Simulation summary

[HSE06 on r2SCAN geometries] amorphous Ga-Zn oxide (Ga:Zn = 1:5), Zn atom (bonded to 4 O; 3.66 Å from the defect) at an O vacancy (charge 0; the missing O was bonded to 1 Ga and 3 Zn; nearest metals Ga at 1.5 Å, Zn at 1.6 Å, Zn at 2.7 Å, Zn at 2.8 Å and Zn at 3.1 Å) (remark: such values missed their lab check; a learned potential made the glass): C_Q (e²qQ/h) of ⁶⁷Zn = 17.6 MHz